Task: estimate the rMS-RPBEl result for a neutral vacancy on the Mg sublattice (VMg) (site 2 of 2) in Mg₇TiH₁₆ in Fm-3m (calculated in a cell of 24 atoms) (remark: doubtful).
Answer: near-E_F spin polarization 50.48 %

Q: What does r²SCAN give for substitutional Hg on the Na site (HgNa) (site 3 of 3) in Na₃InCl₆ in R3 (1 out of 9)?
A: The net spin magnetization integrated over the cell is 1 Bohr magnetons and the highest spin moment of any atom is 0.435 Bohr magnetons.

Task: estimate the r²SCAN result for substitutional Ir on the Co site (IrCo) in ScRu₂CoGa₄ in R-3m (1 out of 4).
Answer: density of states within about 0.4 eV of the Fermi energy 0.367 states/eV per atom

Q: What does PBEsol give for a (110) film of Ca₄Al₂N (~8 Å thick, indexed on the ordered crystal's axes)?
A: The unit cell dimension a is 6.775 angstrom, the b lattice parameter is 28.39 angstrom, the average nearest-neighbour interatomic distance is 2.411 angstrom and the thickness d from the bottommost to the topmost atom is 7.489 angstrom.

Q: What does PET-OMat-S (machine-learned potential) give for Ta2RuRhCo2Al2 in P-4m2?
A: The cell volume per atom is 14.2 A^3/atom.

Q: What does HSE06+D3(BJ) give for a sheet of RuS in P4/nmm (4 ML)?
A: The density of states within about 0.2 eV of the Fermi energy is 0.209 states/eV per atom.

Q: What does PBEsol give for a neutral vacancy on the Br sublattice (VBr) in Cs₂KCrBr₆ in Fm-3m (calculated in a cell of 30 atoms)?
A: The net spin magnetization integrated over the cell is 10 Bohr magnetons and the highest spin moment of any atom is 3.445 Bohr magnetons.

Task: estimate the PBEsol result for substitutional Cd on the Si site (CdSi) (site 2 of 2) in alpha-Si₃N₄ (1 out of 12) (remark: doubtful: the moment doesn't fit the electron count, so bands are partly filled on this k-mesh).
Answer: net spin magnetization integrated over the cell 1.401 Bohr magnetons and highest spin moment of any atom 0.282 Bohr magnetons

Task: estimate the WC result for Zr3In2Al in P4/mmm.
Answer: density of states within about 0.4 eV of the Fermi energy 0.724 states/eV per atom

Task: estimate the MACE-MPA-0 (machine-learned potential) result for Al₅P₂AsSb₂ in R3m.
Answer: heat of formation -0.35 eV/atom

Task: estimate the r2SCAN+D3(BJ)-ATM result for substitutional Si on the P site (SiP) (site 2 of 6) in Ga₂B₂P₃Sb in P1 (1 out of 12).
Answer: theoretical largest E_g near the Fermi energy 0.219 eV and theoretical occupied-unoccupied gap 0.000 eV

Q: What does r2SCAN+D3(BJ) give for substitutional I on the S site (IS) (site 3 of 5) in Hf₃S₅Te in P3m1 (1 out of 20)?
A: The substitution energy E_sub is 1.18 eV.

Task: estimate the PBEsol result for substitutional N on the O site (NO) (site 2 of 3) in NaLi₂AsO₄ in Pmn2₁ (1 out of 16).
Answer: net spin magnetization integrated over the cell 1 Bohr magnetons and highest spin moment of any atom 0.596 Bohr magnetons

Q: What does r2SCAN+D4 give for the In₃Ga₂P₂Sb₃ (11-20) surface in R3m (film thickness 4.3 Å)?
A: The surface energy is 0.45 J m-2.

Q: What does r2SCAN+D3(BJ) give for a neutral vacancy on the S sublattice (VS) (3-fold site) in Bi₂Sb₄S₂Te₇ in P3m1 (calculated in a cell of 45 atoms)?
A: The average outward displacement of the defect's nearest neighbors is -0.016 angstrom and the maximum atomic displacement in the host lattice is 0.236 angstrom.

Task: estimate the HSE06 result for P substituting for C (site 1 of 2) in TaNb2C3 in C2/m (1 in 18).
Answer: substitution energy E_sub 1.71 eV